[transition-state theory on rev-vdW-DF2//r2SCAN+rVV10 (no better than guessing on published processes)] W(110) (clean) vs. a-SiO2 (4.1 OH nm⁻²), initial uptake of (cyclopentadienyl)tris(dimethylamido)hafnium after the inhibitor trichloro(propyl)silane (100 Pa; a full layer wherever it stays), p_precursor = 10 Pa (remark: this method missed its lab check on sticking probabilities; first steps on ideal surfaces, not a film's selectivity; one patch of a glass that a learned potential made; the slab has a lower form; this approach missed its lab check on selectivity; uptake on W(110) is rough): log10(R_W(110)/R_SiO2) for uptake at 150 °C = -7.0, log10(R_W(110)/R_SiO2) for uptake at 250 °C = -7.8